DFT results

[DD-r2SCANH with spin-orbit coupling] CdBeSe2 (space group I-42d): calculated band gap E_g = 3.16 eV